Calculated properties

Task: estimate the r2SCAN-D4//PBE0-D3(BJ) result for the gas-phase reaction Al(CH2CHCH2)Cl2 → AlHCl2 + CH2CCH2 (remark: the same calculation in ωB97M-V missed its lab check on main-group barriers; a bond opens before this saddle, over an unknown barrier).
Answer: activation enthalpy of an individual reaction step at 298 K 175.1 kJ mol⁻¹

Task: estimate the PBE0-D3(BJ)//ωB97X-D3(BJ) result for the gas-phase ligand exchange Ni(CH2CHCH2)Cp + SiH2Cl2 → NiCpCl + SiH2ClCH2CHCH2 (remark: not checked against measurements).
Answer: ΔH‡ (298 K, triplet path, vs. separated reactants) 67.1 kJ mol⁻¹

Task: estimate the ωB97M-V//ωB97X-D3(BJ) result for the gas-phase reaction MoO2Br2 + SiF(OH)(OSiH3)2 → MoO(OSiF(OSiH3)2)(OH)Br2 (second reactant: a molecular model of a silanol beside a fluoride; surface modeled: silica) (remark: not checked against measurements).
Answer: enthalpy of activation at 298 K (singlet pathway, from separated reactants) 62.3 kJ mol⁻¹

Task: estimate the PBE0-D3(BJ)//ωB97X-D3(BJ) result for the gas-phase reaction HfCl4 + Si(OCH3)(OSiH3)3 → Hf(OSi(OSiH3)3)Cl3 + CH3Cl (second reactant: a molecular model of a methoxy group; surface modeled: silica) (remark: not checked against measurements; another of the model's groups binds in the highest saddle, which may lie too low).
Answer: enthalpy of activation at 298 K (singlet pathway, from separated reactants) 141.3 kJ mol⁻¹